{"compound": "SrCd2O3", "space_group": "P-3m1", "method": "r2SCAN", "mean electron mass [m_e]": 0.26}
{"compound": "zinc phosphorus triselenide", "space_group": "R-3", "method": "r2SCAN+rVV10", "mean electron mass [m_e]": 0.21}
{"compound": "NaZn2ScO4", "space_group": "R-3m", "method": "r2SCAN", "mean electron mass [m_e]": 0.35}
{"compound": "ThWO4(TeO3)", "space_group": "P2_1/c", "method": "r2SCAN", "mean electron mass [m_e]": 2.25}
{"compound": "WMo2Te6", "space_group": "P-6m2", "method": "r2SCAN", "mean electron mass [m_e]": 0.55}
{"compound": "Bi3O2SI3", "space_group": "P4mm", "method": "r2SCAN+rVV10", "mean electron mass [m_e]": 0.30}
{"compound": "mackinawite (iron(II) sulfide)", "space_group": "P4/nmm", "method": "r2SCAN", "mean electron mass [m_e]": 1.81}
{"compound": "LuInGa2O6", "space_group": "P-1", "method": "r2SCAN", "mean electron mass [m_e]": 0.30}
{"compound": "α-beryllium iodide", "space_group": "Ibam", "method": "r2SCAN+rVV10", "mean electron mass [m_e]": 0.89}
{"compound": "CsHg2I5", "space_group": "I4/mcm", "method": "r2SCAN+rVV10", "mean electron mass [m_e]": 0.37}
{"compound": "In2Te3", "space_group": "Cc", "method": "r2SCAN+rVV10", "mean electron mass [m_e]": 0.14, "lab value": "In2Te3 (α, cubic, F-43m): electron mass = 0.7 m_e"}
{"compound": "CaSnI4", "space_group": "P2_1/m", "method": "r2SCAN+rVV10", "mean electron mass [m_e]": 0.83}
{"compound": "Tl2Al2Sb2O7", "space_group": "P-3m1", "method": "r2SCAN", "mean electron mass [m_e]": 0.57}
{"compound": "LiBaP", "space_group": "P2_13", "method": "r2SCAN+rVV10", "mean electron mass [m_e]": 0.88}
{"compound": "tin monosulfide", "space_group": "Ama2", "method": "r2SCAN", "mean electron mass [m_e]": 0.21, "lab value": "SnS (Pnma): electron mass = 0.45 m_e (density-of-states, approximate)"}
{"compound": "normal spinel magnesium orthostannate", "method": "r2SCAN", "mean electron mass [m_e]": 0.32}
{"compound": "NaBeAs", "space_group": "P63/mmc", "method": "r2SCAN+rVV10", "mean electron mass [m_e]": 0.55}
{"compound": "thallium selenite", "space_group": "Cc", "method": "r2SCAN", "mean electron mass [m_e]": 1.07}
{"compound": "Sr2CoO3", "space_group": "C2/m", "method": "r2SCAN", "mean electron mass [m_e]": 3.46}
{"compound": "GaPSe3", "space_group": "R-3", "method": "r2SCAN", "mean electron mass [m_e]": 0.64}
{"compound": "K3TlF4", "space_group": "I4/mmm", "method": "r2SCAN", "mean electron mass [m_e]": 0.95}
{"compound": "InSb2Se4Br", "space_group": "C2/m", "method": "r2SCAN", "mean electron mass [m_e]": 0.30}
{"compound": "zinc orthoborate", "space_group": "Pnnm", "method": "r2SCAN", "mean electron mass [m_e]": 0.40}
{"compound": "rubidium telluride", "space_group": "Pnma", "method": "r2SCAN", "mean electron mass [m_e]": 0.28}